Computed values

## Rb3NaBe2H8 (P-3m1)
r2SCAN meta-GGA results
rate of change of the band gap with pressure: 21.0 meV/GPa
computed hydrostatic deformation potential of the gap (dE_g/dlnV): -0.44 eV
computed slope of the minimum direct gap vs. ln(V/V0): -0.71 eV
bulk modulus (K): 21.0 GPa